Formula, Space group, System, Theory, Remark, Result, observed
In7NAs6, "R3m, no. 160", in the unit cell of In7NP6, r²SCAN, -, density of states within about 0.4 eV of the Fermi energy 0.059 states/eV per atom, -
two-layer pseudowollastonite (CaSiO3), C2/c, "+2% biaxial strain in the (001) plane, other dimensions held", GGA-PBEsol, -, lowest ω_opt(Γ) (< 0 if imaginary) 37.03 1/cm; average ε_∞ 2.871; orientationally averaged refractive index in the long-wavelength limit 1.694, "unstrained CaSiO3 (pseudowollastonite, C2/c): refractive index = 1.611 (at 589 nm)"
Zn3In, "I4/mmm, no. 139", in the unit cell of Pd3In, MACE-MPA-0 (machine-learned potential), without LO-TO splitting, maximum zone-center phonon frequency (no LO-TO splitting) 178 1/cm, -
MgVO2, "C2/m, no. 12", -, LC-ωPBE, -, Debye temperature from elastic constants 802.0 K, -